Crystal & Symmetry & System & Method & Result \\
\hline
HfTa$_{2}$Nb$_{2}$ & - & (0001) surface slab, ca. 10 Å thick, in the ordered crystal's own setting, outermost Ta sites occupied by Mo & PBEsol & mean distance to the closest neighbouring atom 2.652 angstrom; out-of-plane distance between the outermost atoms 7.605 angstrom; separation between a replacement atom and the closest atom in the rest of the thin film 2.445 angstrom \\
Ta$_{4}$FePt (101) & #124 & 3.9 Å thick & r2SCAN & mean distance to the closest neighbouring atom 2.423 angstrom; film thickness measured between the outermost atomic centers 2.299 angstrom; min. internuclear distance 2.255 angstrom \\